Computed values

With r²SCAN, we obtain for B at 3.5 atoms per nm² sandwiched between hcp Ru(0001) leads (stacking from bottom to top, close-packed rows parallel) (remark: an idealized interface) a mean Bader partial charge of B in the interlayer of -0.12 e and a nearest-neighbor B-Ru distance (shortest) of 2.05 Å. With r²SCAN, we obtain for the bcc W(110) / 12.3 B atoms per nm² / bcc W(110) junction (listed from the bottom up, close-packed rows parallel) (remark: an idealized interface) a mean Bader partial charge of B in the interlayer of -0.90 e and a nearest-neighbor B-W distance (shortest) of 2.19 Å. With r²SCAN, we obtain for the Rh/B/Rh sandwich with fcc (111) leads and an B coverage of 3.6 atoms/nm² (bottom layer named first, in-plane close-packed rows parallel, upper lead aligned with lower lead) (remark: an idealized interface) a mean Bader partial charge of B in the interlayer of 0.30 e and a nearest-neighbor B-Rh distance (shortest) of 2.04 Å. With r²SCAN, we obtain for 6.9 B atoms per nm² between two CsCl-type NiAl(110) crystals (stacking from bottom to top, close-packed rows parallel) (remark: an idealized interface; a lower structure may exist) a mean Bader partial charge of B in the interlayer of -0.66 e, a nearest-neighbor B-Al distance (shortest) of 2.28 Å and a nearest-neighbor B-Ni distance (shortest) of 1.96 Å.